{"formula": "orthorhombic Hf2TiN", "sg": "Immm", "case": "point defect F(i)", "xc": "DFT-r2SCAN", "binding energy of an extra fluorine atom to the host lattice [eV]": 3.23, "volume change on inserting one F atom [Å3]": 2.9, "total magnetic moment of the cell with one extra F atom relative to the pristine cell [μB]": 0.00}
{"formula": "(111) L12 MnPt3 surface", "case": "slab: large", "xc": "RPBE", "energy of hydrogen adsorption with the revised Perdew–Burke–Ernzerhof (RPBE) functional [eV]": -0.382, "E_ads of CO (RPBE) [eV]": -1.47, "E_ads(H) − E_ads(CO) (RPBE) [eV]": 1.09}